Calculated properties

Task: estimate the transition-state theory on RPBE//r2SCAN+rVV10 result for the reaction CH2* → CH* + H* (decomposition of an adsorbed fragment; the group's H moves to a surface Si atom that is bonded to its site) bridging neighbouring atoms of two dimers in one row (Si and Si) on Si(001) 2×1 surface without co-adsorbates (2.36 nm² surface cell) (remark: r2SCAN+rVV10 missed its lab check on barriers; a state with two lone dangling bonds may have a lower, spin-polarized form).
Answer: lg(k/s⁻¹) at 400 °C 0.4, lg(k/s⁻¹) at 600 °C 3.4, lg(k/s⁻¹) at 800 °C 5.3 and lg(k/s⁻¹) at 1000 °C 6.6

Q: What does LAK on r2SCAN geometries give for an O atom (bonded to 4 In at 2.03 to 2.35 Å) in a-In–Ga–Zn–O with cation ratio In:Ga:Zn = 2:1:3 (melt-quench model no. 2, without defects) (remark: such values missed their lab check; a learned potential made the glass)?
A: The ¹⁷O quadrupolar coupling constant C_Q is -1.50 MHz.

Task: estimate the r2SCAN ΔSCF on r2SCAN+rVV10 geometries result for an N atom (in C6H18HfN3; bonded to 2 C and Hf) of the adsorbed product of the step O-H* + Hf(NMe2)4 → O-Hf(NMe2)3* + HNMe2 on hydroxyl-covered monoclinic ZrO2(-111) with a bridging OH density of 4.5 × 10¹⁴ cm⁻² (surface coverage 0.75 nm⁻²) (remark: not checked against measurements; the product may have lower forms).
Answer: N 1s XPS peak shift in binding energy, with N bonded to 2 C and one Hf in vapor-phase Hf(NMe2)4 set to zero -0.73 eV, N 1s BE shift due to initial-state effects, relative to N with bonds to 2 C and Hf in Hf(NMe2)4 vapor 0.16 eV and final-state (FS) term of the N 1s CLS vs. N coordinated by 2 C and Hf in a free TDMAH molecule -0.89 eV

Q: What does PBE0-D3(BJ)//ωB97X-D3(BJ) give for the gas-phase dissociative ionization e⁻ + AlMe3 → AlMe2⁺ + CH3 + 2 e⁻ (remark: not checked against measurements)?
A: The reaction threshold energy from thermochemistry at 0 K is 9.58 eV.